Calculated properties

We ran r2SCAN+rVV10 on Sr4Al2Ge2S3 [P-3m1] and found that its volume is 25.2 Å³/atom.

When a H interstitial (H_i) in Gd3Be2AlO8 [P2_1/c] is calculated with DFT (r2SCAN), the volume that one added H atom takes up is 4.9 Å³ and the change of the cell's net moment with one H atom added is 0.14 μB.